Simulation summary

hybrid DFT (HSE06) gives Ca1 Mn4 O8 (C2/m, #12) a calculated Eg^dir of 3.13 eV.
hybrid DFT (HSE06) predicts that Cl6 Ir1 Li2 (Pnnm, #58) has a calculated Eg^dir of 1.37 eV.